an adlayer of atomic O on Al/Ru-terminated RuAl(110), 1.01 nm² cell by r2SCAN+rVV10//rev-vdW-DF2 (remark: not checked against measurements; the surface itself rearranges; the slab's lower magnetic state isn't used) → adsorbate formation energy averaged over the layer, 9.9 nm⁻², with the chemical potential set by O2(g) -3.23 eV, adsorbate formation energy averaged over the layer, 11.8 nm⁻², with the chemical potential set by O2(g) -3.24 eV
an adlayer of NH2 on Al-terminated NiAl(100), 1.0 nm² cell by optB88-vdW//rev-vdW-DF2 (remark: not checked against measurements) → average formation energy per adsorbate with respect to NH3 and H2 gases, 1.0 adsorbates/nm² -1.84 eV, average formation energy per adsorbate with respect to NH3 and H2 gases, 4.0 adsorbates/nm² -1.64 eV, average formation energy per adsorbate with respect to NH3 and H2 gases, 6.0 adsorbates/nm² -1.49 eV, average formation energy per adsorbate with respect to NH3 and H2 gases, 8.0 adsorbates/nm² -1.37 eV, average formation energy per adsorbate with respect to NH3 and H2 gases, 10.0 adsorbates/nm² -1.25 eV, average formation energy per adsorbate with respect to NH3 and H2 gases, 12.1 adsorbates/nm² -1.15 eV
H adatoms on Al/Cu-terminated η2-CuAl(001), axes b < c < a, 1.23 nm² surface supercell by RPBE//rev-vdW-DF2 (remark: not checked against measurements; the surface itself rearranges; at best metastable in rev-vdW-DF2; may be far too high, as forms that rebuild the surface were set aside) → adsorbate formation energy averaged over the layer, 23.5 nm⁻², with the chemical potential set by H2(g) 0.24 eV
adlayer of CH3CH(CH2)CH3 on the Al termination of Ni2Al3(10-11), 1.21 nm² surface supercell by r2SCAN+rVV10//rev-vdW-DF2 (remark: not checked against measurements) → average formation energy per adsorbate with respect to CH4 and H2 gases, 0.8 adsorbates/nm² 1.81 eV, average formation energy per adsorbate with respect to CH4 and H2 gases, 1.7 adsorbates/nm² 1.80 eV, average formation energy per adsorbate with respect to CH4 and H2 gases, 2.5 adsorbates/nm² 1.84 eV, average formation energy per adsorbate with respect to CH4 and H2 gases, 3.3 adsorbates/nm² 1.87 eV, average formation energy per adsorbate with respect to CH4 and H2 gases, 4.1 adsorbates/nm² 1.96 eV, average formation energy per adsorbate with respect to CH4 and H2 gases, 5.0 adsorbates/nm² 2.28 eV
Al-terminated D023-ZrAl3(110) covered by a CN adlayer, 1.47 nm² surface supercell by r2SCAN+rVV10//rev-vdW-DF2 (remark: not checked against measurements) → average formation energy ΔE_form per adsorbed species at 0.7 adsorbates/nm², with gaseous CH4, NH3 and H2 as references 2.24 eV, average formation energy ΔE_form per adsorbed species at 2.7 adsorbates/nm², with gaseous CH4, NH3 and H2 as references 2.36 eV
an adlayer of NiCp on Ni/Si-terminated NiSi(010) (axes b < a < c), 1.73 nm² cell by rev-vdW-DF2 (remark: not checked against measurements; the surface itself rearranges; a forced packing, past saturation) → E_f per adsorbate at 4.0 nm⁻² (average, referenced to Ni(s), CH4(g) and H2(g)) 4.97 eV
adlayer of CHC on Al/Cu-terminated θ-CuAl2(101), 1.41 nm² surface supercell by rev-vdW-DF2 (remark: not checked against measurements; the surface itself rearranges; lies above a mixture of thinner and denser layers in rev-vdW-DF2) → average formation energy per adsorbate with respect to CH4 and H2 gases, 7.1 adsorbates/nm² 3.47 eV, average formation energy per adsorbate with respect to CH4 and H2 gases, 9.9 adsorbates/nm² 3.71 eV
cyclopentadienylrhodium (RhCp) adlayer on Rh(100), 1.16 nm² surface supercell by optB88-vdW//rev-vdW-DF2 (remark: not checked against measurements; at best metastable in rev-vdW-DF2; lies above a mixture of thinner and denser layers in rev-vdW-DF2) → E_f per adsorbate at 4.3 nm⁻² (average, referenced to Rh(s), CH4(g) and H2(g)) 5.13 eV
adlayer of HfCp on Si-terminated HfSi(210) (axes b < c < a), 2.14 nm² surface supercell by optB88-vdW//rev-vdW-DF2 (remark: not checked against measurements; lies above a mixture of thinner and denser layers in rev-vdW-DF2) → E_f per adsorbate at 1.4 nm⁻² (average, referenced to Hf(s), CH4(g) and H2(g)) 4.27 eV, E_f per adsorbate at 1.9 nm⁻² (average, referenced to Hf(s), CH4(g) and H2(g)) 4.26 eV, E_f per adsorbate at 2.3 nm⁻² (average, referenced to Hf(s), CH4(g) and H2(g)) 4.30 eV, E_f per adsorbate at 2.8 nm⁻² (average, referenced to Hf(s), CH4(g) and H2(g)) 4.26 eV
an adlayer of PtCp on Pt(111), 1.69 nm² cell by optB88-vdW//rev-vdW-DF2 (remark: not checked against measurements; lies above a mixture of thinner and denser layers in rev-vdW-DF2) → E_f per adsorbate at 1.8 nm⁻² (average, referenced to Pt(s), CH4(g) and H2(g)) 5.17 eV, E_f per adsorbate at 3.0 nm⁻² (average, referenced to Pt(s), CH4(g) and H2(g)) 5.32 eV
CoSi2(110) slab with Co/Si termination and a CH3O adsorbate layer, 1.21 nm² surface supercell by rev-vdW-DF2 (remark: not checked against measurements; the surface itself rearranges; at best metastable in rev-vdW-DF2; lies above a mixture of thinner and denser layers in rev-vdW-DF2) → average formation energy ΔE_form per adsorbed species at 11.5 adsorbates/nm², with gaseous CH4, H2O and H2 as references 0.78 eV